At the r2SCAN+rVV10 level, Mo3Co3SnGeSi2 in Pm shows an electronic DOS in a window of about ±0.4 eV centered on the Fermi energy of 0.815 states/eV per atom.
According to GGA-PBEsol, a (10-11)-oriented surface of rubidium oxide in R-3m (18.2 Å thick film) has a theoretical min. direct gap of 0.367 eV.